First-principles data

| formula | space group | theory | result |
|---|---|---|---|
| Sr$_{5}$Ca$_{2}$Sn$_{3}$N$_{2}$ | Cmmm, No. 65 | r2SCAN | states at the Fermi level per eV per atom of its element (Sr 4d) 0.078; states at the Fermi level per eV per atom of its element (Ca 3d) 0.12; states at the Fermi level per eV per atom of its element (Sn 5s) 0.044; states at the Fermi level per eV per atom of its element (Sn 5p) 0.38; states at the Fermi level per eV per atom of its element (N 2p) 0.048 |
| La$_{6}$As$_{3}$TeS$_{2}$ | C2/m, No. 12 | r²SCAN+rVV10 | states at the Fermi level per eV per atom of its element (S 3p) 0.053 |
| GdNiP | P6$_{3}$/mmc, No. 194 | r2SCAN | states at the Fermi level per eV per atom of its element (Gd 5d) 0.43; states at the Fermi level per eV per atom of its element (Gd 4f) 0.018; states at the Fermi level per eV per atom of its element (Ni 3d) 0.38; states at the Fermi level per eV per atom of its element (P 3p) 0.17 |
| CaRu2Sn2B | P4/mmm | r2SCAN | states at the Fermi level per eV per atom of its element (Ca 3d) 0.40; states at the Fermi level per eV per atom of its element (Ru 4d) 0.39; states at the Fermi level per eV per atom of its element (Sn 5s) 0.030; states at the Fermi level per eV per atom of its element (Sn 5p) 0.24; states at the Fermi level per eV per atom of its element (B 2p) 0.043 |
| Zn$_{4}$InSn | F$\bar{4}$3m, No. 216 | r2SCAN | states at the Fermi level per eV per atom of its element (Zn 3d) 0.011; states at the Fermi level per eV per atom of its element (In 5s) 0.16; states at the Fermi level per eV per atom of its element (In 5p) 0.37; states at the Fermi level per eV per atom of its element (Sn 5s) 0.078; states at the Fermi level per eV per atom of its element (Sn 5p) 0.44 |
| La3Ni4Ga2 | C2/m | r2SCAN | states at the Fermi level per eV per atom of its element (La 5d) 0.86; states at the Fermi level per eV per atom of its element (La 4f) 0.078; states at the Fermi level per eV per atom of its element (Ni 3d) 0.60; states at the Fermi level per eV per atom of its element (Ga 4s) 0.033; states at the Fermi level per eV per atom of its element (Ga 4p) 0.56 |
| La$_{6}$ZnSi$_{2}$ | Immm, No. 71 | r2SCAN | states at the Fermi level per eV per atom of its element (La 5d) 0.87; states at the Fermi level per eV per atom of its element (La 4f) 0.080; states at the Fermi level per eV per atom of its element (Zn 3d) 0.015; states at the Fermi level per eV per atom of its element (Si 3p) 0.21 |
| Y$_{2}$VGa$_{6}$ | P$\bar{3}$m1, No. 164 | r2SCAN | states at the Fermi level per eV per atom of its element (Y 4d) 0.38; states at the Fermi level per eV per atom of its element (V 3d) 0.95; states at the Fermi level per eV per atom of its element (Ga 4s) 0.028; states at the Fermi level per eV per atom of its element (Ga 4p) 0.19 |